Calculated properties

[transition-state theory on r2SCAN+rVV10] bare Mo(110), reaction MoCp2H2 → C10H11Mo* + H* (by C-H scission; MoCp2H2 = bis(cyclopentadienyl)dihydridomolybdenum) at a full inhibitor layer of (dimethylamino)trimethylsilane (bound by SiMe3(NMe2) → SiC5H14N* + ½ H2; 2.0 per nm²), 1.54 nm² cell, gas at 10 Pa (remark: not checked against measurements; from a constrained structure, not a true saddle; the inhibitors move aside, over an unknown barrier; the top may be a constrained point on the way into the layer; with estimated vibrations): Arrhenius activation energy referenced to the adsorbed state at 250 °C = 0.59 eV, log₁₀ of the Arrhenius prefactor for the surface reaction starting from the adsorbed state, in s⁻¹, at 250 °C = 12.1, log10 k_fwd (k_fwd in s⁻¹, adsorbed reactant) at 250 °C = 6.3, log10 of the back-reaction rate constant in s⁻¹ at 250 °C = -11.1, log10 of the reactive sticking coefficient at 250 °C = -5.6